Computed values

LaCuAl2Ga in I4mm, -3% (001) biaxial strain
functional: DFT (PBEsol)
remark: without LO-TO splitting
highest-frequency Γ mode without LO–TO splitting: 309 cm^-1

ZrTiN2 in C2/m
functional: PET-OMat-S (machine-learned potential)
highest zone-center phonon frequency of the computed cell: 527.2 cm^-1

ZnAlPS in R3m
functional: PET-OMat-S (machine-learned potential)
lowest optical-branch frequency at the BZ center (negative for an imaginary mode): 88.32 cm^-1

ordered Cs0.5K0.5InPb in P4mm, +3.38% shear, axes [100] and [001]
functional: SOGGA
computed Eg: 0.00 eV

AcRhH6 in R-3m, -1% (0001) biaxial strain
functional: WC
computed Eg: 2.14 eV

Sc2Se3 in Pnma
functional: r2SCAN meta-GGA
V/N: 21.6 Å³/atom

Hf2V4CN5 in P3m1
functional: PET-MAD-S 1.6 (machine-learned potential)
V/N: 9.7 Å³/atom

scheelite-type YVO4 in I41/a, +2% [001] uniaxial strain
functional: HSE06 hybrid DFT
computed Eg^dir: 4.421 eV
experimental value: unstrained YVO4 (I41/amd): band gap = 3.8 eV